## TaNbS4, two-dimensional crystal
BLYP results
E_vac − EF: 5.7 eV

## WMoS4, two-dimensional crystal, εyy = +1.5%, other strain components zero, y in-plane and ⊥ shortest lattice vector
GGA-PBEsol results
remark: doubtful
E_vac − EF: 5.7 eV

## ZrSnSe4, sheet, -1.2% biaxial strain in its plane
PW91 results
E_vac − EF: 5.8 eV

## TiSnS4, sheet
PBE+SOC results
E_vac − EF: 6.3 eV

## Sn2SSe2Te, two-dimensional crystal
GGA-PBE results
remark: doubtful
E_vac − EF: 5.5 eV

## WReS3Se, two-dimensional crystal, uniaxial strain of -1.5% in the sheet plane, transverse to the shortest primitive vector
rev-vdW-DF2 results
remark: doubtful
E_vac − EF: 4.5 eV

## SnIn2Te4, sheet
GGA-PBEsol results
E_vac − EF: 5.1 eV

## HfSnSe2Te2, sheet, -1% biaxial strain in its plane
GGA-PBE results
remark: doubtful
E_vac − EF: 5.2 eV